Computed values

Compound & Symmetry & Case & experimental value & Method & Remark & IP [eV] \\
\hline
PbS & - & sheet & - & SCAN & - & 4.41 \\
trigonal magnesium phosphide & P-3m1 & (11-20) face, 8.3 Å thick film & - & PBE & - & 4.34 \\
ScGe2SbS5 & P3m1 & sheet, 1 layer & - & LDA & doubtful & 6.56 \\
rock-salt PbTe & Fm-3m & (110) surface, 4.6 Å film & PbTe (Fm-3m): ionisation energy = 5 eV (sum of gap and electron affinity) & revPBE & - & 4.67 \\
cinnabar (mercury sulfide) & - & (10-10) face, 8.3 Å thick film & HgS (phase not stated): ionisation energy = 5.9 eV (photoelectric threshold) & HSE06 & - & 6.26 \\
α-quartz silica & - & (0001) face, 7.3 Å thick film & SiO2 (amorphous): ionisation energy = 9.4 eV & PBEsol & - & 8.50 \\
Na2ClF & P4/mmm & (110) surface, 13.3 Å film & - & PBE+D3(BJ) & - & 6.69 \\
tetragonal GeO4Si & P-421m & (100) face, 8.7 Å thick film & - & PBE & - & 8.35 \\
tetragonal scheelite BiVO4 & I41/a & (001) surface, 11.6 Å film & - & SCAN & - & 7.54 \\
rhombohedral GaInS3 & R32 & (10-10) face, 3.7 Å thick film & - & HSE06@PBE & - & 7.08 \\
beta-silicon nitride & - & (0001) face, 4.4 Å thick film & - & PBE+D3(BJ) & - & 6.04 \\
monoclinic MoSSe & Cm & free-standing 2D crystal, number of layers: 3 & - & PBE+D3(BJ) & doubtful & 5.13 \\
molybdenum diselenide & - & Nb-on-Mo substitution in a sheet, Nb doping level: 14.3% & - & HSE06 & - & 5.72 \\
magnesium chloride & - & free-standing 2D crystal & - & r2SCAN & - & 7.94 \\
orthorhombic strontium chloride & Pnnm & (100) face, 16.5 Å thick film & - & PBEsol & - & 7.53 \\
β-gallium(II) sulfide & - & free-standing 2D crystal, number of layers: 2 & GaS (P63/mmc): ionisation energy = 6.5 eV & PBE0@PBE & - & 6.78 \\
ScCuS2 & P3m1 & (11-20) surface, 9.3 Å film & - & LAK & - & 5.07 \\
α-mercurous molybdate & - & free-standing 2D crystal, number of layers: 2 & - & HSE06@PBE & - & 7.35 \\
CuPt-ordered AlAs2Ga & - & (11-20) face, 10.0 Å thick film & - & r2SCAN & - & 5.42 \\
hafnium oxide & - & (100)-cut slab, approximately 7 Å thick & - & PW91 & - & 5.70 \\
rutile germanium dioxide & - & (100) face, 11.1 Å thick film & - & PBEsol & - & 8.33 \\
1T-SSeSn & - & free-standing 2D crystal, number of layers: 4 & - & PBE+D3(BJ) & doubtful & 5.50 \\
zirconium silicate & - & (110)-cut slab, thickness ≈ 9 Å, Se substituted for the outermost O & - & r2SCAN & - & 5.63 \\
CsCl-type rubidium iodide & - & (110) face, 9.2 Å thick film & RbI (Fm-3m): ionisation energy = 7.3 eV (photoemission threshold) & PBEsol & - & 4.92 \\